Calculated properties

Compound	Symmetry	System	Functional	Remark	Result
ZrNbO4	I41md	(100) surface, ending in O over ZrNbO2	r2SCAN	-	WF 3.91 eV
Cu2MgSiS4	I-42m	Al on Si's site, in the growth that favours it most	r2SCAN with HSE06 band edges	-	defect formation energy at mid-gap -0.02 eV
La5Ru3Al2	I213	dilute Si solute	r2SCAN	it replaces Al; with a chemical potential of -1.09 eV for the replaced atom	solution energy relative to the elemental solute -1.63 eV
yttrium iridium silicide (YIrSi)	Pnma, No. 62	(1 0 0)-oriented surface, top layer Ir, then Si	r2SCAN	-	WF 5.08 eV
ZnO	-	Mg migration by the vacancy mechanism, wurtzite, on Zn's site, paired with a vacancy of Zn, charge -2	RPA+ on HSE06's orbitals	this method missed its lab check	migration energy within the (0 0 1) plane 1.12 eV
ordered Hg$_{0.5}$Cd$_{0.5}$Te	P3m1, No. 156	Te$_{Hg}$ defect	HSE06	further charges may be stable	charge-state transition level (+2/+1) referenced to the VBM 0.11 eV; charge-state transition level (+2/+1) under the CBM 0.50 eV; charge-state transition level (+1/0) referenced to the VBM 0.24 eV; donor ionization energy (+1/0) 0.38 eV
rock-salt SnTe	Fm-3m	dilute Cu solute	r2SCAN+rVV10	it replaces Sn; with a chemical potential of -0.49 eV for the replaced atom	solution energy relative to the elemental solute 0.28 eV
zinc rhodium fluoride (ZnRhF$_{6}$)	R-3, No. 148	(0001)-oriented surface, top layer 3 F, then Rh and, on the other side, top layer Zn, then 3 F	r2SCAN	-	γ$_{avg}$ 0.62 J m-2; azimuthally averaged mean surface stress (tensile > 0) -1.5 N/m
At$_{5}$Br$_{3}$K$_{8}$	R-3m, No. 166	Li$_{i}$ defect, in the growth that favours it most	r2SCAN+rVV10 with HSE06 band edges	-	charge-state +1 formation energy (E$_{F}$ at the VB maximum) -2.79 eV; charge-state 0 formation energy (E$_{F}$ at the VB maximum) 1.06 eV
Ag2SO3	P21/c	(010) surface, ending in Ag over Ag and O, from the bulk band edges	r2SCAN	-	EA 2.61 eV
hafnium cobalt silicide (Hf$_{3}$Co$_{2}$Si$_{3}$)	Cmcm, No. 63	V$_{Co}^{×}$ defect, Co-rich	r2SCAN	-	formation energy 1.68 eV
calcium zinc silicide (Ca$_{2}$Zn$_{3}$Si)	Fmmm, No. 69	(0 0 1)-oriented surface, top layer half a plane of Ca, then ZnSi	r2SCAN	-	directionally averaged tensile surface stress 0.3 N/m
MgP$_{4}$Si$_{2}$Zn (1 0 1)	I-4, No. 82	top layer half a plane of P, then Mg, from the bulk band edges	r2SCAN	-	IP 4.96 eV
barium diazide (Ba(N$_{3}$)$_{2}$)	P2$_{1}$/m, No. 11	O$_{N}$ defect, site 2e at 0.78 0.25 0.58, in equilibrium with the phases into which the crystal would decompose	r2SCAN with HSE06 band edges	further charges may be stable	defect formation energy at mid-gap 2.83 eV
scandium oxide chloride (ScOCl)	Pmmn, No. 59	Ni$_{Sc}$ defect	r2SCAN+rVV10 with HSE06 band edges	further charges may be stable	0–0 transition energy for electron capture starting from charge state 0 4.27 eV; reorganization energy for electron capture by the q = 0 defect 0.95 eV; average phonon energy for electron capture in charge state 0 53 meV; lower bound to the Huang-Rhys S factor for electron capture at a centre in charge state 0 17.7; classical electron capture barrier ΔE$_{b}$ (initial charge 0) 2.92 eV; emission maximum assuming radiative electron capture by a center of charge 0 3.32 eV
Sr4CaO5	I4/m	(110) surface, ending in SrO over CaO, from the bulk band edges	r2SCAN	-	IP 3.92 eV